- elementary step Si$_{2}$Cl$_{6}$* → SiCl$_{2}$SiCl$_{3}$* + Cl* on Mo$_{3}$Si(110) (Si termination) with CO pre-adsorbed at 3.0 per nm², simulation cell of 1.35 nm² in the surface plane: harmonic transition-state theory on RPBE//rev-vdW-DF2 (remark: any barrier to entering the layer is left out; DFT didn't follow the whole path; may be too fast, as any rise to the separated fragments isn't counted) common logarithm of the reaction probability per surface collision from the gas phase at 300 °C, layer blocking not included -16.1
- N$_{2}$H$_{4}$* → NH$_{2}$NH* + H* step on ruthenium(10-15) carrying 1.2 preadsorbed 1,3-cyclohexadiene (chd) molecules per nm², 1.69 nm² cell, chd: 1,3-cyclohexadiene: harmonic transition-state theory on optB88-vdW//rev-vdW-DF2 (remark: the same calculation in rev-vdW-DF2 missed its lab check on clean surfaces' barriers; any barrier to entering the layer is left out) common logarithm of the reaction probability per surface collision from the gas phase at 300 °C, layer blocking not included 0.0
- loss of one Br atom from adsorbed MoBr$_{4}$ to the Mo(110) surface, leaving MoBr$_{3}$* and Br*, at an aluminum precoverage of 14.3 atoms per nm², simulation cell of 1.12 nm² in the surface plane: harmonic transition-state theory on r2SCAN+rVV10//rev-vdW-DF2 (remark: the same calculation in rev-vdW-DF2 missed its lab check on clean surfaces' barriers; may be too fast, as any rise to the separated fragments isn't counted) log10 of the reactive sticking coefficient at 300 °C 0.0
- surface reaction CH$_{3}$OH* → CH$_{3}$O* + H* over Ir(111) at a Me-amd coverage of 2.5 per nm², 1.61 nm² cell, Me-amd: N,N'-dimethylacetamidinate: harmonic transition-state theory on optB88-vdW//rev-vdW-DF2 (remark: the same calculation in rev-vdW-DF2 missed its lab check on clean surfaces' barriers; any barrier to entering the layer is left out) common logarithm of the reaction probability per surface collision from the gas phase at 300 °C, layer blocking not included -2.4
- surface reaction NH$_{3}$_ad → NH$_{2}$_ad + H_ad on Si-terminated TaSi$_{2}$(10-12) in the presence of 7.9 coadsorbed N per nm², simulation cell of 1.53 nm² in the surface plane: harmonic transition-state theory on rev-vdW-DF2 (remark: this method missed its lab check on clean surfaces' barriers; the barrier may be too high, as the path starts above the reactants' lowest state; the surface itself rearranges; the layer rearranges into a higher form than its reference, and a lower one may exist; the search may have missed a lower arrangement of the layer; may include a further rebuilding of the surface; any barrier to entering the layer is left out) common logarithm of the reaction probability per surface collision from the gas phase at 300 °C, layer blocking not included -1.6
- SiCl$_{3}$–H bond-breaking step SiHCl$_{3}$* → SiCl$_{3}$* + H* on Si-terminated t-MoSi$_{2}$(112) with 1.8 C$_{6}$H$_{6}$ nm⁻² preadsorbed, simulation cell of 1.65 nm² in the surface plane: harmonic transition-state theory on RPBE//rev-vdW-DF2 (remark: any barrier to entering the layer is left out; only an estimate, as no saddle converged; may be too fast, as any rise to the separated fragments isn't counted) common logarithm of the reaction probability per surface collision from the gas phase at 300 °C, layer blocking not included -12.5
- reaction Rh(cod)(Cp)* → Rh(cyclo[CCHCHCHCH])(cod)* + H* on Rh(211) precovered with 11.2 H per nm², 1.78 nm² cell, cod: 1,5-cyclooctadiene: harmonic transition-state theory on r2SCAN+rVV10//rev-vdW-DF2 (remark: the same calculation in rev-vdW-DF2 missed its lab check on clean surfaces' barriers; the slab's lower magnetic state isn't used; may be too fast, as any rise to the separated fragments isn't counted) common logarithm of the reaction probability per surface collision from the gas phase at 300 °C, layer blocking not included 0.0
- the reaction Al(N(CH3)2)3* → Al(N(CH3)2)2* + N(CH3)2* on Al-terminated RuAl(100) precovered with 16.1 O per nm², 1.61 nm² cell: harmonic transition-state theory on rev-vdW-DF2 (remark: this method missed its lab check on clean surfaces' barriers; the surface itself rearranges; counts from the reactant's rearranged layer; the top may be too high, as its layer is in a higher form than the reactant's; may include a further rebuilding of the surface; any barrier to entering the layer is left out; only an estimate, as no saddle converged; may be too fast, as any rise to the separated fragments isn't counted) common logarithm of the reaction probability per surface collision from the gas phase at 300 °C, layer blocking not included 0.0
- reaction Cu(dmap)2* → Cu(CH3N(CH2)CH2CH(CH3)O)(dmap)* + H* on Al/Cu-terminated θ-CuAl2(101), dmap: 1-dimethylamino-2-propoxide: harmonic transition-state theory on optB88-vdW//rev-vdW-DF2 (remark: the same calculation in rev-vdW-DF2 missed its lab check on barriers; it probably has a faster way to split) log10 of the reactive sticking coefficient at 300 °C 0.0
- surface step Ni(CH$_{2}$CHCH$_{2}$)$_{2}$* → Ni(CH$_{2}$CHCH$_{2}$)(CH$_{2}$CCH$_{2}$)* + H* on the Ni termination of δ-Ni$_{2}$Si(100) (cell axes b < a < c) covered beforehand with 6.7 CH$_{3}$ per nm², simulation cell of 1.05 nm² in the surface plane: harmonic transition-state theory on RPBE//rev-vdW-DF2 (remark: the layer rearranges into a higher form than its reference, and a lower one may exist; may be too fast, as any rise to the separated fragments isn't counted) common logarithm of the reaction probability per surface collision from the gas phase at 300 °C, layer blocking not included -22.7
- SiHCl$_{3}$* → SiCl$_{3}$* + H* on F-precovered, Si-terminated tetragonal WSi$_{2}$(112) (14.5 F/nm²), simulation cell of 1.24 nm² in the surface plane: harmonic transition-state theory on optB88-vdW//rev-vdW-DF2 (remark: the same calculation in rev-vdW-DF2 missed its lab check on clean surfaces' barriers; the layer has a lower arrangement that the search missed; the surface itself rearranges; counts from the reactant's rearranged layer; may include a further rebuilding of the surface; the barrier may be too low, as DFT didn't follow the whole path; may be too fast, as any rise to the separated fragments isn't counted) common logarithm of the reaction probability per surface collision from the gas phase at 300 °C, layer blocking not included -13.6
- reaction SiH2I2* → SiHI2* + H* on Si-terminated C54-TiSi2(111) precovered with 3.9 (Cp) per nm², simulation cell of 1.82 nm² in the surface plane: harmonic transition-state theory on RPBE//rev-vdW-DF2 (remark: the layer has a lower arrangement that the search missed; the layer rearranges into a higher form than its reference, and a lower one may exist; any barrier to entering the layer is left out; only an estimate, as no saddle converged) common logarithm of the reaction probability per surface collision from the gas phase at 300 °C, layer blocking not included -25.1
- the reaction SiH3N(CH3)2* → N(CH3)2* + SiH3* on Ni/Si-terminated NiSi(111) precovered with 1.3 iPr-amd per nm², 1.54 nm² cell, iPr-amd: N,N'-diisopropylacetamidinate: harmonic transition-state theory on RPBE//rev-vdW-DF2 (remark: only an estimate, as no saddle converged; may be too fast, as any rise to the separated fragments isn't counted) common logarithm of the reaction probability per surface collision from the gas phase at 300 °C, layer blocking not included -18.1
- the reaction Si3H8* → SiH3SiHSiH3* + H* on Si-terminated CoSi2(111) precovered with 4.0 (Cp) per nm², 1.49 nm² cell: harmonic transition-state theory on RPBE//rev-vdW-DF2 (remark: the layer has a lower arrangement that the search missed; the barrier may be too high, as the path starts above the reactants' lowest state) common logarithm of the reaction probability per surface collision from the gas phase at 300 °C, layer blocking not included -26.0
- reaction Si2H6* → SiH3SiH2* + H* on Si-terminated MnP-type RhSi(011) (axes b < a < c) precovered with 4.4 PF3 per nm², simulation cell of 1.58 nm² in the surface plane: harmonic transition-state theory on rev-vdW-DF2 (remark: this method missed its lab check on clean surfaces' barriers; any barrier to entering the layer is left out) common logarithm of the reaction probability per surface collision from the gas phase at 300 °C, layer blocking not included -2.5
- Si$_{2}$H$_{6}$* → SiH$_{3}$SiH$_{2}$* + H* over RuSi(110) in the CsCl structure type, Ru/Si-terminated, carrying 2.1 TMM/nm², 0.97 nm² cell, tmm: trimethylenemethane: harmonic transition-state theory on optB88-vdW//rev-vdW-DF2 (remark: the same calculation in rev-vdW-DF2 missed its lab check on clean surfaces' barriers) common logarithm of the reaction probability per surface collision from the gas phase at 300 °C, layer blocking not included 0.0
- the reaction SiH2I2* → SiH2I* + I* on Si-terminated NiSi2(111) precovered with 1.7 PF3 per nm², 1.15 nm² cell: harmonic transition-state theory on rev-vdW-DF2 (remark: this method missed its lab check on clean surfaces' barriers; any barrier to entering the layer is left out; only an estimate, as no saddle converged) common logarithm of the reaction probability per surface collision from the gas phase at 300 °C, layer blocking not included -0.5